| Crystal | Case | Functional | Si-Si Wiberg bond order (bond to the leaving group) | Intrinsic atomic orbital charge on the central Si [e] | Intrinsic atomic orbital charge on the leaving Si [e] |
|---|---|---|---|---|---|
| TS-2 of aqueous OH⁻ attack cleaving the Si–Si bond in Si(SiH₃)F₂-SiH₃, a silicon cluster model | 2 further explicit waters, etchant at 1 mol/L, associative path; at this point: Si-Si breaks | ωB97M-V/SMD//B3LYP-D4 | 0.15 | 1.58 | -0.27 |
| second transition state in the aqueous cleavage of the Si-Si bond of SiH(OSiH3)(SiH3)-SiH3 (a cluster model of silicon's native oxide) by HF2⁻ with NH4⁺ | 3 further explicit waters, etchant at 1 mol/L, its parts already together, associative path; at this point: Si-Si breaks | ωB97M-V/SMD//B3LYP-D4 | 0.26 | 1.17 | -0.19 |
| third transition state in the aqueous cleavage of the Si-Si bond of SiH2(NH2)-SiH3 (a cluster model of silicon-rich nitride) by HF | 3 further explicit waters, etchant at 1 mol/L, associative path; at this point: Si-Si breaks | ωB97M-V/SMD//B3LYP-D4 | 0.21 | 1.31 | -0.25 |
| intermediate in the aqueous oxidation of the Si-Si bond of SiH(OH)-SiH2 in the ring SiH(OH)(SiH2)5 (a cluster model of amorphous silicon) by peracetic acid | 3 further explicit waters, etchant at 1 mol/L, multistep oxidation; at this point: adduct | ωB97M-V/SMD//B3LYP-D4 | 0.91 | 0.73 | 0.14 |